Calculated properties

According to r2SCAN on r2SCAN+rVV10 geometries, a surface Zr atom (bonded to 6 O, and to C of the adsorbate; 1.2 Å below the adsorbate-free surface's top heavy atom) beside intact adsorbed MgCp2 on ZrO₂(1̄11) (monoclinic, hydroxylated, bridging OH at 4.5 nm⁻²) (adsorbed at an areal density of 0.75/nm²) (remark: partly dissociated, with a bond stretched by over 18%; a bond of the surface opens; less sure, as electrons probably drifted into a level that the hole pulls down) has a Bader atomic charge q(Zr) in the core-hole final state, hole charge counted of 2.60 e.